Within HSE06, Ni on B's site in cubic BAs in F-43m (remark: this method missed its lab check on levels) is found to have a ZPL (e⁻ capture at q = 0) of 1.21 eV, a lattice relaxation energy for electron capture by the 0 charge state of 0.16 eV, an average phonon energy ⟨ħω⟩ for electron trapping at a defect of charge 0 of 67 meV, a lower limit on the Huang–Rhys factor for electron capture by a center of charge 0 of 2.4, a classical barrier for electron capture by multiphonon emission at a center of charge 0 of 1.74 eV and a luminescence band maximum for radiative capture of an electron by the defect with charge 0 of 1.05 eV.
Within RPBE//rev-vdW-DF2, the reaction Rh(EtCp)* → Rh(cyclo[C(CHCH3)CHCHCHCH])* + H* on Rh(111) is found to have an energy barrier for the surface reaction from the adsorbed initial state of 1.18 eV.
Within r2SCAN+rVV10, a single Ru adatom on Co(0001) with Cr in a quarter of its top layer (remark: this method missed its lab check on metal adatoms; functionals disagree on its spin; the added element's arrangement is assumed) is found to have an Eb of the adatom relative to the free atom (negative = bound) of -5.329 eV.
Within DD-PBE0 on HSE06 geometries, an interstitial hydrogen atom in 3C-silicon carbide (3C polytype, charge 0, spin 1/2, about Cs symmetry, nucleus: H with 1 C at 1.08 Å and 1 Si at 1.66 Å, part of the defect, 1.66 Å from the atom with the most spin) (remark: this charge is never the stable one; the cell is far too small for this state) is found to have an isotropic ¹H HFCC a_iso of -4.68 MHz, a ¹H dipolar hyperfine coupling T (A∥ = a_iso + 2T) of 3.98 MHz and a spin density integrated over the atom's Voronoi cell of 0.016 electrons.
HfB12 in Fm-3m was studied in RPBE//rev-vdW-DF2 (remark: not checked against measurements), where its ΔHf equals -0.18 eV atom⁻¹.
a bilayer of α-In2Se3 (fourfold side up) on α-In2Se3 (fourfold side down) in AbBcA BaCcB stacking (at -4% biaxial strain, sites lettered from the bottom, anions in capitals) was studied in HSE06 on r2SCAN+rVV10 geometries (remark: not checked against measurements; a layer's own planes slip at some shifts, so it may keep its form only by symmetry), where its average electrostatic potential at the top-layer atoms relative to the bottom-layer atoms equals 11.2 mV.
Within CCSD(T)//ωB97X-D3(BJ), the gas-phase dipolar dissociation e⁻ + MnH(CO)3 → MnH(CO)2⁻ + CO⁺ + e⁻ (remark: not checked against measurements; some of this molecule's thresholds have a large triples correction; a ground state's spin is unsure; spin-contaminated) is found to have a 0 K thermochemical threshold energy of 13.65 eV.
The band of the antisymmetric C-H stretch of CH3 bonded to Si (6 modes per cell) at the reacting site after the step Si-H* + SiMe3(NMe2) → Si-SiMe3* + HNMe2 on H-terminated Si(111) (one H per surface Si atom) (computational cell 1.2 nm² in area) was studied in rev-vdW-DF2 (remark: not checked against measurements; the product may have lower forms), where its IR intensity per cell with the field normal to the surface equals 16 km/mol.